We ran GGA-PBE on ordered Mg0.5Cd0.5Te (Cm) and found that its energy of mixing from CdTe and MgTe in the P63mc structure is 2.589 meV/atom.